Computed values

compound; space group; system; method; remark; result
a-InGaZnO₄ obtained at a quenching rate of 3 K ps⁻¹; -; 96 O atoms, non-defective cell, melt-quench realization 5; HSE06 on r²SCAN geometries; "such values missed their lab check; a learned potential made the glass"; "¹⁷O C_Q magnitude averaged over all sites 3.92 MHz; average magnitude of C_Q(¹⁷O) for the 50 O atoms bonded to 3 metals 4.75 MHz; average magnitude of C_Q(¹⁷O) for the 45 O atoms bonded to 4 metals 3.03 MHz"
α-Al₂O₃; #167; Si_Al-Va_Al complex, charge +1, spin 3/2, about C3 symmetry, nucleus: Al with 6 O at 1.84 to 1.99 Å, 1.87 Å from the atom with the most spin, mean of 3 alike; HSE06 hybrid DFT; "the ground state is unsure; the isotropic part lacks core polarization"; "²⁷Al principal hyperfine constant Aii (smallest in magnitude) -5.68 MHz; intermediate-magnitude principal value of the ²⁷Al hyperfine tensor -6.73 MHz; ²⁷Al principal hyperfine constant Aii (largest in magnitude) -7.15 MHz"
aqueous conversion of [ReO2(O2)(OH)(H2O)] (roughly octahedral, singlet, ligand bound by 2 O) to [ReO3(HO2)] (tetrahedral, singlet, ligand bound by 1 O, protonated at O); -; "balanced by liquid water; ligand, in any protonation state: peroxide"; r²SCAN-D4/SMD//B3LYP-D4 with no outer waters; not checked against measurements; standard ΔG at 25 °C 0.5 kJ mol⁻¹
aqueous complex formation ([Cu(H₂O)₆]^2+ + C₄H₅NO₄^2- = [Cu(C₄H₅NO₄)(H₂O)₃] + 3 H₂O); -; ligand, in any protonation state: iminodiacetate; r²SCAN-D4/SMD//B3LYP-D4 with 12 explicit outer waters; "the same calculation in ωB97M-V/SMD missed its lab check; the method's mean absolute error on like measurements is 1.9 log units; a structure keeps a stray imaginary mode"; decadic logarithm of the complexation constant at 25 °C 17.6
CH₃N(CH₂)CH₂CH₂N(CH₃)CH₃* → CH₃N(CH)CH₂CH₂N(CH₃)CH₃* + H* on Al/Co-terminated CoAl(110); -; -; optB88-vdW//rev-vdW-DF2; the same calculation in rev-vdW-DF2 missed its lab check; Ea from the adsorbed reactant 0.28 eV
polar orthorhombic (Pca21) Hf0.5Zr0.5O2 with La on 6.25% of the cation sites and compensating vacancies on 1.56% of the O sites; -; (001) film at +1% biaxial strain, one quasi-random Hf15Zr15La2O63 cell, uniform polarization reversal through the tetragonal structure; DFT-LDA; "the same calculation in r2SCAN+rVV10 missed its lab check; the tetragonal structure is no minimum here, so the path may pass by others; real films switch at far lower fields"; "forward intrinsic coercive field (maximum-slope estimate from the switching path) 10.3 MV/cm; Ec,int from the path's maximum slope, backward direction 6.4 MV/cm"
interstitial F at the coincidence interface of C54 TiSi2(001) with Si-terminated 3C-SiC(111); -; one solute atom per 0.59 nm², matched at 3:7 surface cells, rotated by 10.7°, SiC strained by 1.6% and 1%, with a the shortest axis and c the longest; r2SCAN meta-GGA; "not checked against measurements; an idealized interface, with no sites tried inside the SiC"; E_seg^FS, interstitial solute from bulk TiSi₂ to the TiSi₂ fracture surface (negative = bound) -4.36 eV
initially bare AlN(10-10), after adsorbing 6.5 HF per nm²; -; reaction HF(g) → HF(surface, split or whole), 0.93 nm² cell; RPBE//r²SCAN+rVV10; not checked against measurements; "average reaction energy from zero to this coverage -3.09 eV; mean differential reaction energy over the coverage step from 4.3 per nm² to this coverage -2.81 eV"